Simulation summary

Q: What does HSE06 hybrid DFT give for tetragonal indium aluminum antimonide InAlSb2 [I-42d, no. 122]?
A: The calculated E_g (direct) is 1.208 eV.

Q: What does r2SCAN+D4 give for rhombohedral lithium cadmium nitride Li4CdN2 [R-3m, no. 166]?
A: The calculated E_g (direct) is 1.797 eV.